Computed values

1. Al substituting for Cu at the Σ5 (210)[001] symmetric tilt grain boundary in fcc Cu, one Al atom per 0.14 nm² of boundary, pulled along its normal at 0 K with the lateral lattice held, 30-site bicrystal 3.6 Å across at its narrowest with boundaries 12 Å apart, strain counted from the clean bicrystal's length, tension positive: PBEsol normal stress (at 18% strain) 19.2 GPa, normal stress (at 21% strain) 19.8 GPa, normal stress (at 24% strain) 20.1 GPa, normal stress (at 24.75% strain) 20.1 GPa
2. MoC (molybdenum monocarbide) (space group P-6m2), interstitial Os (Os_{i}) diffusion: optB86b-vdW on r2SCAN geometries (remark: not checked against measurements) migration barrier (within the (001) plane) 1.62 eV, upper bound on the migration barrier (in all three dimensions) 3.55 eV, solution energy at the highest saddle (against bulk Os) 11.16 eV, energy of the true interstitial above the lowest form, where it takes a host atom's site 0.18 eV, migration barrier as a true interstitial, never resting on a host atom's site 1.79 eV